First-principles data

With r2SCAN, we obtain for a neutral native Ge interstitial in YMn2Ge2 (yttrium manganese germanide) [#139] (25-atom cell) a D(E) averaged from about 0.4 eV below to about 0.4 eV above E_F of 0.506 states/eV per atom, a spin polarisation of the electronic states near the Fermi level of -36.48 %, a total spin moment per cell of 34.47 μ_B and a largest on-site spin moment of 3.702 μ_B.
With LDA+U, we obtain for P substituting for O (site 1 of 3) in USeO5 [P21/m] (1 in 20) a total spin moment per cell of 1 μ_B and a largest on-site spin moment of 0.314 μ_B.
With HSE06, we obtain for the (1 0 0) facet of Ba2HgSb2 (barium mercury antimonide) [#36] (9.7 Å film) an average nearest-neighbor distance of 3.035 Å, a z_max − z_min of the slab's atomic positions of 8.254 Å and a minimum nearest-neighbour distance of 2.718 Å.
Calculations on a (1 1 0)-oriented B2 TcV surface (6.3 Å film) with PBEsol yield a work function of 4.9 eV.
With PBEsol, we obtain for neutral Au on the Sn site in AuCu4Sn intermetallic [#216] (24-atom cell, from the pure elements) (remark: doubtful) a formation enthalpy of 0.3 eV.
With r2SCAN+rVV10, we obtain for neutral Ca on the Sb site in MnCa2SbO6 [#12] (40-atom cell) (remark: not the ground state) a total spin moment per cell of 13 μ_B and a largest on-site spin moment of 2.905 μ_B.
Calculations on Y2PTe [#194] with HSE06 yield a D(E) averaged from about 0.4 eV below to about 0.4 eV above E_F of 0.338 states/eV per atom.
With vdW-DF3-opt2, we obtain for the (10-11) facet of Cu6Zn intermetallic [#148] (4.2 Å film) a D(E) averaged from about 0.2 eV below to about 0.2 eV above E_F of 0.329 states/eV per atom.
Calculations on Hf substituting for Ni in NiO [R-3m] (1 in 14) with r2SCAN (remark: doubtful: the moment doesn't fit the electron count, so bands are partly filled on this k-mesh) yield a total spin moment per cell of 1.438 μ_B and a largest on-site spin moment of 1.530 μ_B.
Calculations on a neutral Na vacancy in NaC2O2 [P21/c] (40-atom cell) with r2SCAN yield an average outward displacement of the defect's nearest neighbors of 0.138 Å and a largest displacement magnitude among host-lattice atoms of 0.274 Å.
Calculations on a sheet of TaSnSe4 (tantalum tin selenide) [#12] (1 layer) with r2SCAN (remark: doubtful) yield a work function of 5.3 eV.
With LDA, we obtain for beta-Sr2SiO4 a computed largest eigenvalue gap in the neighborhood of the Fermi level of 4.464 eV and a computed E_LUMO − E_HOMO of 4.464 eV.